DFT results

Calculations on LaPO3 (R3m) with MS2 (remark: doubtful) yield a mean electron mass of 2.30 m_e.
With r2SCAN+D3(BJ), we obtain for MoW3S12 (P4) a mean electron mass of 0.41 m_e.
With OFR2, we obtain for BaNaN (I4mm) a mean electron mass of 0.19 m_e.
Calculations on Li2ZnBr4 (lithium zinc bromide) (I-4) with LAK yield a mean electron mass of 0.41 m_e.